[r2SCAN+rVV10] CsNaSeCl6 (P312, No. 149): mean Bader charge on cesium atoms = 0.90 e, mean Bader charge on sodium atoms = 0.88 e, mean Bader charge on selenium atoms = 1.31 e, mean Bader charge on chlorine atoms = -0.52 e
[r2SCAN+rVV10] Rb2KGaBi2 (Ibam, No. 72): mean Bader charge on rubidium atoms = 0.73 e, mean Bader charge on potassium atoms = 0.70 e, mean Bader charge on gallium atoms = 0.17 e, mean Bader charge on bismuth atoms = -1.16 e
[r2SCAN] La3Zn2Ga (Cmmm, No. 65): mean Bader charge on lanthanum atoms = 1.15 e, mean Bader charge on zinc atoms = -1.05 e, mean Bader charge on gallium atoms = -1.35 e
[r2SCAN] Mg8Au2Ga (Immm, No. 71): mean Bader charge on magnesium atoms = 1.46 e, mean Bader charge on gold atoms = -4.15 e, mean Bader charge on gallium atoms = -3.35 e
[r2SCAN+rVV10] Cs2VTe3 (Cmcm, No. 63): mean Bader charge on cesium atoms = 0.77 e, mean Bader charge on vanadium atoms = 1.20 e, mean Bader charge on tellurium atoms = -0.92 e
[r2SCAN] Zr5RuRh2 (Pbam, No. 55): mean Bader charge on zirconium atoms = 1.12 e, mean Bader charge on ruthenium atoms = -1.81 e, mean Bader charge on rhodium atoms = -1.89 e
[r2SCAN] La2PdCu5 (Cmcm): mean Bader charge on lanthanum atoms = 1.49 e, mean Bader charge on palladium atoms = -1.14 e, mean Bader charge on copper atoms = -0.37 e
[r2SCAN+rVV10] Li2AgBiI6 (R3, No. 146): mean Bader charge on lithium atoms = 0.91 e, mean Bader charge on silver atoms = 0.42 e, mean Bader charge on bismuth atoms = 1.19 e, mean Bader charge on iodine atoms = -0.57 e